Crystal  Case  Theory  Remark  Result
AlMe2Cl adsorbed on bare Si0.5Ge0.5(100), with buckled dimers (p(2×2))  0.82 intact molecules per nm²  ωB97M-V//r2SCAN+rVV10  the same calculation in r2SCAN+rVV10 missed its lab check; one random arrangement of the alloy; at best metastable, as a reacted form is lower in r2SCAN+rVV10  adsorption energy relative to half a free dimethylaluminum chloride molecule, [AlMe2Cl]2 -1.23 eV
BH3 on a (2×2)-O overlayer at fcc hollows on Ir(111), θ_O = 1/4 ML  0.98 intact molecules per nm²  r2SCAN+rVV10  not checked against measurements; at best metastable, as a reacted form is lower in r2SCAN+rVV10  ΔE_ads relative to ½ B2H6(g) -0.82 eV
surface-bound atomic hydrogen on platinum (111)  2.1 × 10¹⁴ H atoms/cm², lowest-energy position  rev-vdW-DF2  this method missed its lab check on pure metals  hydrogen adsorption energy E_ads referenced to gas-phase 1/2 H2 (negative values are exothermic) -0.50 eV
AlMe2Cl adsorbed on Si(111) with one H on each top Si atom  0.87 intact molecules per nm²  rev-vdW-DF2//r2SCAN+rVV10  not checked against measurements  adsorption energy relative to half a free dimethylaluminum chloride molecule, [AlMe2Cl]2 0.18 eV
AlMe3 adsorbed on Mo(110), with half a layer of O in threefold hollows (2×1)  0.89 intact molecules per nm²  rev-vdW-DF2  not checked against measurements; at best metastable, as a reacted form is lower in r2SCAN+rVV10  E(adsorbate/surface) − E(surface) − ½E(Al2Me6) -0.81 eV
AlCl3 adsorbed on aminated monoclinic HfO2(001), with 3.8 bridging NH2 and 3.8 bridging OH per nm²  coverage 0.95 per nm², intact  rev-vdW-DF2//r2SCAN+rVV10  not checked against measurements; the surface is metastable, as it has a lower form  ΔE_ads relative to ½ Al2Cl6(g) -1.60 eV
atomic O on the Si-terminated TaSi2(10-12) surface  1.0 O atoms/nm², most stable site  RPBE on rescaled rev-vdW-DF2 geometries  the same calculation in rev-vdW-DF2 missed its lab check on pure metals  adsorption energy of O relative to H2O(g) − H2(g) (negative = exothermic) -1.08 eV
one He atom on free-standing monolayer 1H-MoS2 with two neighbouring S vacancies in the upper face  -  RPBE-D3(0) on r2SCAN+rVV10 geometries  r2SCAN+rVV10 missed its lab check on the few such cases measured  adsorption energy (in its physisorption well on the upper side, negative if bound) -0.026 eV
AlMe2Cl adsorbed on bare Ge(100), with buckled dimers (p(2×2))  coverage 0.78 per nm², intact  HSE06-D3//r2SCAN+rVV10  the same calculation in r2SCAN+rVV10 missed its lab check; at best metastable, as a reacted form is lower in r2SCAN+rVV10  adsorption energy relative to half a free dimethylaluminum chloride molecule, [AlMe2Cl]2 -0.94 eV
AlMe2Cl adsorbed on α-cristobalite SiO2(101) with 4.9 Cl per nm²  0.61 intact molecules per nm²  HSE06-D3//r2SCAN+rVV10  not checked against measurements; at best metastable, as a reacted form is lower in r2SCAN+rVV10  adsorption energy relative to half a free dimethylaluminum chloride molecule, [AlMe2Cl]2 0.15 eV
AlMe2Cl adsorbed on diamond(100)-(2×1), with one H on each dimer atom  coverage 0.99 per nm², intact  HSE06-D3//r2SCAN+rVV10  not checked against measurements  adsorption energy relative to half a free dimethylaluminum chloride molecule, [AlMe2Cl]2 0.20 eV
surface-bound atomic chlorine on ruthenium (0001)  1.7 × 10¹⁴ Cl atoms/cm², lowest-energy position  BEEF-vdW on rescaled rev-vdW-DF2 geometries  the same calculation in rev-vdW-DF2 missed its lab check on pure metals  adsorption energy (Cl taken from gaseous HCl minus ½ H2, negative if exothermic) -1.45 eV
lone Ne atom on a substrate-free monolayer of hexagonal BN with one vacant N site  the relaxed defect's two sides differ, and one is called the upper  RPBE-D3(0) on r2SCAN+rVV10 geometries  r2SCAN+rVV10 missed its lab check on the few such cases measured  adsorption energy (in its physisorption well on the upper side, negative if bound) -0.036 eV
atomic F on the Si-terminated tetragonal MoSi2(112) surface  1.2 × 10¹⁴ F atoms/cm², lowest-energy position  RPBE on rescaled rev-vdW-DF2 geometries  the same calculation in rev-vdW-DF2 missed its lab check on pure metals  adsorption energy (F taken from gaseous HF minus ½ H2, negative if exothermic) -1.59 eV
BH3 on β-Si3N4(0001) with surface coverages of 6.0 NH2/nm² and 6.0 NH/nm²  0.67 intact molecules per nm²  r2SCAN+rVV10  not checked against measurements  ΔE_ads relative to ½ B2H6(g) -0.69 eV
AlMe2Cl adsorbed on TiN(111), with a full layer of O in the places of the next N, and H on one O in three  1.08 intact molecules per nm²  vdW-DF2  not checked against measurements; an idealized termination  adsorption energy relative to half a free dimethylaluminum chloride molecule, [AlMe2Cl]2 -0.96 eV
AlMe3 adsorbed on bare anatase TiO2(001)  coverage 0.78 per nm², intact  RPBE-D3//r2SCAN+rVV10  not checked against measurements; the real surface's reconstruction is left out; at best metastable, as a reacted form is lower in r2SCAN+rVV10; a bond of the surface opens  E(adsorbate/surface) − E(surface) − ½E(Al2Me6) -1.72 eV
AlMe2Cl adsorbed on bare RuAl(110)  coverage 1.00 per nm², intact  rev-vdW-DF2  the same calculation in r2SCAN+rVV10 missed its lab check; at best metastable, as a reacted form is lower in r2SCAN+rVV10  adsorption energy relative to half a free dimethylaluminum chloride molecule, [AlMe2Cl]2 -1.30 eV
atomic H on the Al-terminated γ-TiAl(110) surface  indices of the four-atom cell, 1.5 H atoms/nm², most stable site  r2SCAN+rVV10 on rescaled rev-vdW-DF2 geometries  the same calculation in rev-vdW-DF2 missed its lab check on pure metals; the slab may have a lower magnetic state  hydrogen adsorption energy E_ads referenced to gas-phase 1/2 H2 (negative values are exothermic) -0.59 eV
AlMe2Cl adsorbed on hydroxylated tetragonal SrTiO3(001), SrO-ended, with 3.3 OH that bridge two Sr and 3.3 lattice OH per nm²  coverage 0.83 per nm², intact  rev-vdW-DF2//r2SCAN+rVV10  not checked against measurements; partly dissociated, with a bond stretched by over 18%; the real surface's reconstruction is left out; the surface is metastable, as it has a lower form  adsorption energy relative to half a free dimethylaluminum chloride molecule, [AlMe2Cl]2 -2.06 eV
unpassivated clean GaAs(110) surface  reaction GaCH3(g) → GaCH3* (adsorption of a growth species), surface supercell of 1.35 nm²  r2SCAN+rVV10  not checked against measurements  reaction energy for adsorption (negative if exothermic) -1.92 eV
AlMe3 adsorbed on bare β-Mo2N(001)  coverage 0.69 per nm², intact  vdW-DF2  the same calculation in r2SCAN+rVV10 missed its lab check; the surface is metastable, as it has a lower form  E(adsorbate/surface) − E(surface) − ½E(Al2Me6) -1.04 eV
AlCl3 adsorbed on GaN(10-10), with one NH2 on each top Ga and one H on each top N  coverage 1.01 per nm², intact  rev-vdW-DF2//r2SCAN+rVV10  not checked against measurements  ΔE_ads relative to ½ Al2Cl6(g) -1.87 eV
clean 2×1 Si(001) with all top-layer sites occupied by arsenic  reaction P2(g) → P2* (adsorption of a growth species), surface supercell of 2.36 nm²  ωB97M-V//r2SCAN+rVV10  not checked against measurements  reaction energy for adsorption (negative if exothermic) -0.29 eV